DFT results

* (101)-oriented α-cristobalite SiO2 with single ≡Si–OH groups at a surface concentration of 4.9 nm⁻², reaction O-[C3H9Si]* + MoCl5 → O-MoCl4* + [C3H9Si]Cl at a full inhibitor layer of (dimethylamino)trimethylsilane (bound by SiMe3(NMe2) + H* → SiC3H9* + C2H7N; 2.5 per nm²), less one molecule per cell,, 1.63 nm² cell: rev-vdW-DF2//r2SCAN+rVV10 (remark: not checked against measurements) reaction energy to the adsorbed products, relative to the separated reactants 0.12 eV, ΔE, separated reactants → separated products -0.15 eV
* pristine Cu(111), triethylaluminium adsorbed on a full inhibitor layer of aniline (bound by aniline → C6H6N* + ½ H2; 5.4 per nm²), less one molecule per cell,, 1.48 nm² cell, gas at 10 Pa: transition-state theory on r2SCAN+rVV10 (remark: not checked against measurements; with estimated vibrations) lg θ_eq for molecular adsorption at 250 °C, with no reactions considered -7.3